Calculated properties

| formula | space group | case | method | remark | result |
|---|---|---|---|---|---|
| tetragonal Li7SrCo10Al12 | P4/nmm | - | DFT-r2SCAN | - | density 3.94 g/cm³; energy above competing phases 32 meV/atom; cohesive energy 3.80 eV/atom; states at Fermi level 0.32 per eV per atom |
| orthorhombic SrY3Si4 | Pmmn | - | DFT-r2SCAN | - | magnetic moment 0.00 μB per atom |
| trigonal Ca3LaH9 | P3m1 | - | DFT-r2SCAN | - | electronic permittivity by r2SCAN 4.28 |
| rhombohedral Nb12Sb7Te21 | R3m | - | r2SCAN+rVV10 | - | formation energy -0.49 eV per atom |
| Sr3Co8Si4 | I4/mmm | - | DFT-r2SCAN | - | magnetic moment 0.00 μB per atom |
| cubic Fe20Ge3B6 | Fm-3m | - | DFT-r2SCAN | - | shear modulus 77 GPa; Young's modulus 203 GPa |
| orthorhombic Zr5Ge4 | Pnma | - | DFT-r2SCAN | - | shear modulus 75 GPa; Young's modulus 188 GPa |
| Ti6C5 | P3112 | - | DFT-r2SCAN | - | bulk modulus 215 GPa |
| rhombohedral Mg6Ti9N16 | R-3m | - | DFT-r2SCAN | - | formation energy -1.56 eV per atom |
| tetragonal ordered Sn0.1Ge0.2Si0.7 | I-4m2 | - | DFT-r2SCAN | - | bulk modulus 84 GPa |
| MgZr4C2N3 | Immm | - | DFT-r2SCAN | - | shear modulus 171 GPa; Young's modulus 410 GPa |
| EuICl | Pmmn | (012) surface | r2SCAN+rVV10 | perhaps lowered by a distortion | surface energy 0.01 J/m² |
| NaNi2AlO6 | C2/m | - | r2SCAN+U+rVV10 | - | formation energy -1.62 eV per atom |
| orthorhombic Ba2SiS3F2 | Pnma | point defect K_{Ba} | r2SCAN+rVV10, against HSE06's band edges | - | dopant acceptor level above the valence-band top 1.07 eV; defect's deepest level, from the nearer band edge 1.07 eV |
| Ca3ZnO | Pm-3m | (100) surface | DFT-r2SCAN | - | adsorption energy of whole NH3 in r2SCAN -0.65 eV |
| tetragonal ordered Ge0.2Si0.8C | I-4 | - | DFT-r2SCAN | - | calculated band gap 1.81 eV |
| CaFe2Al8Si2 | Cmcm | neutral Fe vacancy, Fe-rich | DFT-r2SCAN | - | formation energy 2.51 eV |
| trigonal MgAl2Sb4I8 | P-3m1 | - | DFT-HSE06 | - | calculated band gap 1.23 eV |
| cubic Co7NiSi16 | Fm-3m | - | DFT-r2SCAN | - | shear modulus 81 GPa; Young's modulus 214 GPa |
| monoclinic PdWO4 | C2/c | (110)-oriented surface, on: cation | r2SCAN+U | - | adsorption energy of H2O on a metal or metalloid ion -0.96 eV; adsorption energy of NH3 on a metal or metalloid ion -0.85 eV |
| Ba6Sr3In2As6Te3 | Aem2 | - | r2SCAN+rVV10 | - | volume 35.3 Å³ per atom |
| orthorhombic CaNiSi | Pnma | - | DFT-PBEsol | - | shear modulus 43 GPa; Young's modulus 111 GPa |
| orthorhombic Ti2Co3Ni3 | Pmmm | - | DFT-r2SCAN | - | shear modulus 110 GPa; Young's modulus 278 GPa |
| defect chalcopyrite CdIn2Te4 | - | - | r2SCAN+rVV10, with faces that a learned potential relaxed and DFT didn't | - | formation energy of a 5 nm particle, from slabs that a learned potential relaxed and DFT didn't -0.324 eV per atom |
| Ta2Ru2SnTe | I-42d | - | DFT-r2SCAN | - | density 11.51 g/cm³; energy above competing phases 55 meV/atom; cohesive energy 6.02 eV/atom |
| Cs2InAsTe | Pbcm | - | DFT-HSE06 | - | calculated band gap 1.92 eV |
| monoclinic NaZr4C2O4 | P2/m | (001)-oriented surface, slab: large | RPBE | - | adsorption energy of H by RPBE 0.77 eV |
| orthorhombic YNiGe2 | Cmcm | - | DFT-r2SCAN | - | shear modulus 45 GPa; Young's modulus 119 GPa |
| Mn3Fe10Au3N14 | R-3m | - | DFT-r2SCAN | - | bulk modulus 171 GPa |
| hexagonal TlAg3CdTiO6 | P-6c2 | - | DD-r2SCANH with spin-orbit coupling | - | calculated band gap 2.25 eV |
| monoclinic BiO2 | P21/c | - | DFT-r2SCAN | - | magnetic moment 0.00 μB per atom |
| tetragonal Ge2VO6 | P42/mnm | - | r2SCAN+U | - | overpotential of oxygen evolution 0.84 V; free energy of the step from OH to O 1.20 eV; free energy of adsorbed OH 0.25 eV |